monoclinic YScN2 (P2/m, monoclinic), O_N defect (site 2 of 4), substitution level 1/12 by GGA-PBEsol → substitution energy E_sub -3.27 eV
tetragonal ordered In0.2Ga0.4Al0.4P (I-4m2, tetragonal), Cd_Ga defect, substitution level 1/6 by r²SCAN → unit-cell parameter a 3.930 Å, cell parameter along the c axis 28.10 Å, mean distance between the dopant and its 4 nearest neighbours 2.529 Å, relative change in mean atomic volume 1.393 %
WMoPd4 (P4/mmm), (101) surface, 10.6 Å film by HSE → work function Φ 4.53 eV
tetragonal Li4NpO5 (I4/m, tetragonal) by r²SCAN → largest local magnetic moment (spin contribution) 1.241 μB
TiMo2TaSe8 (Pmm2), Sb substituting for Mo (site 2 of 2), 1 in 8 by MS-PBEl → mean density of states in a window of roughly ±0.4 eV centred on EF 0.453 states/eV per atom
monoclinic TiSe3 (P21/m, monoclinic) by r2SCAN+rVV10 → theoretical E_gap 0.16 eV
hexagonal IrCo(11-20) surface (P-6m2, hexagonal), 7.9 Å thick by HISS → theoretical E_gap 0.00 eV
ScNiP (Pnma), (010) surface, 3.7 Å film by r²SCAN → mean density of states in a window of roughly ±0.2 eV centred on EF 0.640 states/eV per atom